PdCaAs (space group P-6m2, no. 187), spin-restricted
functional: r2SCAN meta-GGA
average volume per atom: 21 Å^3/atom